Computed values

Within r²SCAN+rVV10, Im-3m W(110) on Fm-3m HoS(100) is found to have an interface separation energy of 2.24 J/m², a shortest nearest-neighbour distance across the interface of 2.56 Å and a ΔΦ (W relative to HoS) of 2.46 eV.
the Cr₂AlC (0001) [P6₃/mmc]/ScAl₃ (111) [Pm-3m] interface was studied in r²SCAN+rVV10, where its interface separation energy equals 4.73 J/m², its shortest nearest-neighbour distance across the interface equals 2.64 Å and its ΔΦ (Cr₂AlC relative to ScAl₃) equals 0.316 eV.
Within DFT-r2SCAN, Sc₈CN₃ in R-3m, rhombohedral is found to have a compression modulus of 102 GPa.
Within r²SCAN+rVV10, Fm-3m Ag(111) on P-3m1 Sm2O2S(01-11), fit 2 is found to have a shortest nearest-neighbour distance across the interface of 2.33 Å and an interface dipole potential step ΔV of 1.10 eV.
the ScAlN₂ (010) [Pmc2₁] [wurtzite (10-10)]/Si₂N₂O (110) [Cmc2₁] interface was studied in r²SCAN+rVV10, where its interface separation energy equals 3.22 J/m², its shortest nearest-neighbour distance across the interface equals 1.79 Å and its interface dipole potential step ΔV equals -2.83 eV.
the GaAs/In₀.₇₅Ga₀.₂₅As₀.₄₃₇₅P₀.₅₆₂₅ heterojunction, (001) orientation, at the in-plane lattice constant of GaAs was studied in HSE06 with spin–orbit coupling, where its conduction band lineup (In₀.₇₅Ga₀.₂₅As₀.₄₃₇₅P₀.₅₆₂₅ measured from GaAs) equals -0.276 eV, its valence band lineup (GaAs measured from In₀.₇₅Ga₀.₂₅As₀.₄₃₇₅P₀.₅₆₂₅) equals 0.0530 eV, its computed E_g(GaAs) equals 1.30 eV and its computed E_g(In₀.₇₅Ga₀.₂₅As₀.₄₃₇₅P₀.₅₆₂₅) equals 1.08 eV.
Within HSE06 with spin–orbit coupling, the Ge/In₀.₂₅Al₀.₇₅As₀.₇₅P₀.₂₅ heterojunction, (110) orientation, at the in-plane lattice constant of Ge is found to have a valence band lineup (Ge measured from In₀.₂₅Al₀.₇₅As₀.₇₅P₀.₂₅) of 1.05 eV, a computed E_g(Ge) of 0.716 eV and a computed E_g(In₀.₂₅Al₀.₇₅As₀.₇₅P₀.₂₅) of 1.81 eV.
Mn₂Fe₃Ga₃ in Pmmm, orthorhombic was studied in DFT-r2SCAN, where its average volume per atom equals 12.9 Å³/atom.
P42/nmc ZrO2(001) on Fm-3m AgBr(100) was studied in r²SCAN+rVV10 with HSE06 band edges, where its valence band lineup (ZrO₂ measured from AgBr) equals -2.93 eV and its conduction band lineup (ZrO₂ measured from AgBr) equals 0.815 eV.
Ag (111) on a LaOBr (001) (matlockite structure) substrate was studied in r²SCAN+rVV10, where its interfacial distance equals 3.06 Å.
Within r²SCAN+rVV10 with HSE06 band edges, TaS₂ (0001) [P6₃/mmc]/NaInSe₂ (10-14) [R-3m] (remark: this method failed a lab check: a barrier's change between two metals on one substrate) is found to have a barrier height Φ_Bn of 1.59 eV and a barrier height Φ_Bp of 0.187 eV.
Mg₃Al in Pm-3m, cubic was studied in DFT-r2SCAN, where its computed bandgap energy equals 0.00 eV.